Simulation summary

Hf2Ta3Se2 (I4/mmm); vdW-DF3-opt2; formation energy from the elements -0.6 eV per atom
Zr2In2Pb5C (P-3m1); r2SCAN meta-GGA; formation energy from the elements -0.3 eV per atom
NaGaSi2N4 (I-4); r2SCAN+rVV10; formation energy from the elements -1.0 eV per atom
Th2Al2C3 (C2/m); r2SCAN meta-GGA; formation energy from the elements -0.4 eV per atom
Ru2ZrGa (Fm-3m); r2SCAN meta-GGA; formation energy from the elements -0.6 eV per atom
KHf3N4 (R-3m); r2SCAN meta-GGA; formation energy from the elements -1.7 eV per atom
Ba(N3)2 (R-3m); HSE06 hybrid DFT; formation energy from the elements -0.1 eV per atom [experiment: Ba(N3)2 (P21/m): formation enthalpy = -22.2 kJ/mol, or -0.0329 eV/atom (298 K)]
K2NaBP2 (Immm); r2SCAN+rVV10; formation energy from the elements -0.5 eV per atom
Sc6Pb5 (Ibam); r2SCAN meta-GGA; formation energy from the elements -0.6 eV per atom
CaIrAs (P213); r2SCAN meta-GGA; formation energy from the elements -0.9 eV per atom
MgAs2O6 (P-31m); r2SCAN meta-GGA; formation energy from the elements -1.8 eV per atom
δ-Sb2Te; r2SCAN+rVV10; formation energy from the elements -0.1 eV per atom
LiMg2In2 (R-3m), spin-restricted; r2SCAN meta-GGA; formation energy from the elements -0.1 eV per atom
Nb3SeI7 (P3m1); r2SCAN+D4; formation energy from the elements -0.7 eV per atom
RbRu2P2 (I4/mmm); r2SCAN+rVV10; formation energy from the elements -0.7 eV per atom
AgInGeS4 (I-4); r2SCAN meta-GGA; formation energy from the elements -0.5 eV per atom
ZnNbOCl4 (Cm); r2SCAN+D4; formation energy from the elements -1.8 eV per atom
η-Hf3N2 (R-3m); r2SCAN meta-GGA; formation energy from the elements -1.6 eV per atom
OsSiS (Pmn21); GGA-PBEsol; formation energy from the elements -0.4 eV per atom
Hf4PdAl (I422); r2SCAN+rVV10; formation energy from the elements -0.4 eV per atom
LuTe2 (P4/nmm); r2SCAN+rVV10; formation energy from the elements -1.2 eV per atom
Sc2CBr2 (R-3m); r2SCAN+rVV10; formation energy from the elements -1.5 eV per atom
α-Fe2O3 (R-3c); r2SCAN+U; formation energy from the elements -1.7 eV per atom [experiment: formation enthalpy = -825 kJ/mol (dehydrated at 400 C)]
metaarsenious acid (HAsO2) (Pca21); r2SCAN+D4; formation energy from the elements -1.2 eV per atom